Computed values

According to r2SCAN, Pd(i) in hexagonal La2O3 in P-3m1 (remark: the spin is unsure; a lower state may be missing) has a local magnetic moment on the Pd atom in charge state +1, within its PAW sphere of 0.65 μB.